First-principles data

1. Na2O2Zn (No. 72): DFT (LDA) (remark: doubtful) hole mass (harmonic mean over directions) 1.274 m_e
2. GaInS2 (No. 187), +2% biaxial strain parallel to (0001): PBE+rVV10L hole mass (harmonic mean over directions) 0.267 m_e
3. HfS4Zr, 2D form, strained +1.5% along both in-plane axes: DFT (r2SCAN) hole mass (harmonic mean over directions) 0.284 m_e, energy relative to the unstrained cell 5.091 meV/atom, mean in-plane stress, positive in tension 1.433 N/m
4. GaN3ScY (No. 156): DFT (r2SCAN) hole mass (harmonic mean over directions) 0.680 m_e
5. BaO (P4/nmm), on the lattice of PbO: r2SCAN+D3(BJ) (remark: doubtful) hole mass (harmonic mean over directions) 1.483 m_e
6. SnSiO4 (P-421m): optB88-vdW hole mass (harmonic mean over directions) 1.622 m_e
7. AsCd2RbSe (No. 119): mBJ hole mass (harmonic mean over directions) 0.174 m_e
8. Al3As2P (No. 36), +3% strain along [010], no Poisson relaxation: RPBE hole mass (harmonic mean over directions) 0.350 m_e
9. W4Se5Te3 (P3m1), -3.6% biaxial strain in the (0001) plane: PBE+D3(BJ) hole mass (harmonic mean over directions) 0.989 m_e, energy relative to the unstrained cell 38.89 meV/atom, mean in-plane stress, positive in tension -8.589 GPa
10. Ge3N8Si3 (No. 6): PBEsol+D3(BJ) hole mass (harmonic mean over directions) 1.166 m_e
11. PtTe2, 2D form: PBE+SOC hole mass (harmonic mean over directions) 0.377 m_e
12. Ba2CaWS6 (I4/m): DFT (PBEsol) (remark: doubtful: the gap is so narrow that the bands may be inverted) hole mass (harmonic mean over directions) 0.373 m_e
13. GaAl3N4 (P3m1), +3% biaxial strain in the (0001) plane, other dimensions held: revPBE+D3(BJ) hole mass (harmonic mean over directions) 0.662 m_e
14. I2Sn, 2D form: MS2 hole mass (harmonic mean over directions) 0.950 m_e
15. Be4I5Br3 (P1), -1.5% biaxial strain in the (001) plane, other dimensions held: PBE+D3(BJ) (remark: doubtful) hole mass (harmonic mean over directions) 2.500 m_e
16. SeTeW (No. 187), -1.5% biaxial strain parallel to (0001): rev-vdW-DF2 hole mass (harmonic mean over directions) 0.662 m_e, energy relative to the unstrained cell 6.429 meV/atom, mean in-plane stress, positive in tension -2.974 GPa
17. B4N3P (Cm), +1.2% shear strain between [010] and [100]: DFT (PBEsol) hole mass (harmonic mean over directions) 0.339 m_e, energy relative to the unstrained cell 0.751 meV/atom, shear stress 2.756 GPa
18. marcasite-type RuP2 (Pnnm), +1% uniaxial strain along [100]: DFT (r2SCAN) hole mass (harmonic mean over directions) 0.267 m_e, energy relative to the unstrained cell 1.556 meV/atom, uniaxial stress, positive in tension 3.474 GPa
19. AlGaO6Zn3 (No. 160), uniaxial strain ε = +3% along [0001]: DFT (PBEsol) hole mass (harmonic mean over directions) 1.081 m_e, energy relative to the unstrained cell 7.016 meV/atom, uniaxial stress, positive in tension 7.127 GPa
20. N4PbSi2 (No. 122): DFT (LDA) (remark: doubtful) hole mass (harmonic mean over directions) 2.221 m_e
21. Na2Si2O5 (Ccc2), +1% biaxial strain in the (001) plane, other dimensions held: DFT (PBE) (remark: doubtful) hole mass (harmonic mean over directions) 3.947 m_e
22. BaO6SnZr2 (No. 38): BLYP (remark: doubtful) hole mass (harmonic mean over directions) 1.964 m_e
23. HfO8Ti2V (No. 3): DFT (r2SCAN) (remark: doubtful: the gap is so narrow that the bands may be inverted) hole mass (harmonic mean over directions) 1.514 m_e
24. 2H-CSi, ε_biax = +2.4% in the (10-10) plane, all other strains zero: DFT (PBE) hole mass (harmonic mean over directions) 0.643 m_e [measured: CSi (6H, P63mc): hole mass = 1 m_e (p-type, Hall measurements)]